Computed values

bare, unpassivated (-111) surface of the monoclinic polymorph of HfO2, intact adsorbed benzotriazole, 0.76 nm⁻² coverage / r²SCAN on r²SCAN+rVV10 geometries (remark: at best metastable, as a reacted form is lower) / adsorbate-induced vacuum level shift relative to the adsorbate-free surface: -1.34 eV
(101) face of alpha-cristobalite SiO2 carrying 4.9 hydroxyls per square nanometre as single silanols, adsorbed product of the step O-Mo(NtBu)2(NMe2)* + H2O → O-Mo(NtBu)(NHtBu)(NMe2)(OH)* (earlier: Mo(NtBu)2(NMe2)2 binds at O-H and loses NMe2 as HNMe2), 0.61 nm⁻² coverage / r²SCAN on r²SCAN+rVV10 geometries (remark: the product may have lower forms) / adsorbate-induced vacuum level shift relative to the adsorbate-free surface: -0.94 eV
La2O3(0001) (hexagonal, hydroxylated, 10.0 OH/nm²), reacted F2 (split into 2 × F (on La)), 0.83 nm⁻² coverage / r²SCAN on r²SCAN+rVV10 geometries (remark: one of several forms of this termination; the surface is metastable, as it has a lower form; other products may be lower) / adsorbate-induced vacuum level shift relative to the adsorbate-free surface: 1.00 eV
TiO2(001) (anatase, hydroxylated, terminal OH at 4.7 nm⁻²), intact adsorbed SiHCl3, 0.78 nm⁻² coverage / r²SCAN on r²SCAN+rVV10 geometries (remark: the real surface's full reconstruction is left out) / adsorbate-induced vacuum level shift relative to the adsorbate-free surface: 0.08 eV
bare α-Al2O3(0001), intact adsorbed Al(NMe2)3, coverage 0.73 per nm² / r²SCAN on r²SCAN+rVV10 geometries (remark: partly dissociated, with a bond stretched by over 18%) / adsorbate-induced vacuum level shift relative to the adsorbate-free surface: -0.63 eV